DFT results

| Crystal | Symmetry | Method | Wavenumber of the highest-lying longitudinal polar phonon [1/cm] |
|---|---|---|---|
| Cs3CoBr5 | I4/mcm | r2SCAN+U+rVV10 and HSE06 | 256 |
| ZrV2O7 | Pa-3 | r²SCAN | 1027 |
| Sr4SbPO | I4mm | r2SCAN and r2SCAN+rVV10 | 379 |
| SbOF3 | P-1 | r2SCAN and r2SCAN+rVV10 | 881 |
| RbGe3TaO9 | P-6c2 | r²SCAN | 928 |
| soddyite (U2SiO8·2H2O) | - | r²SCAN | 3680 |
| cubic rubidium cadmium fluoride | Pm-3m | r²SCAN | 476 |
| Sr2FeTaO6 | P2_1/c | r2SCAN+U and HSE06 | 755 |
| MnCrAsO6 | P4_2nm | r2SCAN+U and HSE06 | 823 |
| copper(II) nitrate | Pmn2_1 | r2SCAN and HSE06 | 1548 |
| W2SeS3 | Pm | r2SCAN and r2SCAN+rVV10 | 429 |
| Ba3Zr2MoO9 | C2/m | r2SCAN+U and HSE06 | 785 |
| AgCrHfSe4 | Imma | r2SCAN and PBEsol+U | 265 |
| MgAgAs-type ErAuSn | - | r²SCAN | 139 |
| NdBi2O4I | P4/mmm | r²SCAN | 511 |
| NiBr2 | R-3m | r2SCAN+U+rVV10 and HSE06 | 237 |